DFT results

Y₃Ga₂Al₃N₈ (Pm) / DFT (LDA) / orientationally averaged effective hole mass (harmonic average) 1.481 m_0
AgLiCl2 (R-3m) / GW (G₀W₀@PBE) / computed minimum direct band gap 4.885 eV
Au₃AgCu₄Sn₄ (Amm2) / DFT-r2SCAN / density of electronic states g(E) within roughly 0.4 eV on either side of the Fermi level 0.298 states/eV per atom
orthorhombic tridymite (SiO2) (C2221), -1.2% biaxial strain in the (001) plane / PBE+D3(BJ) / energy relative to the unstrained structure 1.045 meV/atom / average in-plane stress (σxx + σyy)/2 (tensile > 0) -1.124 GPa
1T-VS₂, on the lattice of TaS2 / LDA+SOC / magnetic moment per atom 0.10 μ_B/atom
Hf₂Ti₂C₃N (R3m) / PET-OMAD-S (machine-learned potential) (remark: without LO-TO splitting) / highest-frequency Γ mode without LO–TO splitting 696 cm⁻¹
AuBi₂ (Fm3̄m) / DFT-PBEsol / density of electronic states g(E) within roughly 0.2 eV on either side of the Fermi level 0.273 states/eV per atom / Fermi-surface average of vF 12.53 10⁵ m/s
rhombohedral Sb (R3̄m), +2.4% uniaxial strain along [0001], other dimensions held / DFT-PBE / computed bandgap energy 0.00 eV [lab value: unstrained Sb (amorphous): band gap 0.1 eV]
Cd₄SeSTe₂ (Pm), +2.4% biaxial strain in the (001) plane / LAK / computed minimum direct band gap 0.541 eV
Ni₂BiBr (P4̄m2) / DFT-PBEsol / volume per atom 20.9 Å³ per atom
AgPAsI (Pmm2) / DFT-PBEsol / computed bandgap energy 0.00 eV
GaAlN₂ (Pmn2₁) / DFT-r2SCAN / VRH shear modulus G 123.0 GPa / E_Hill 307.3 GPa / νH 0.249 / empirically estimated Vickers hardness 18.57 GPa / longitudinal sound velocity vl (polycrystalline) 8.799 km s⁻¹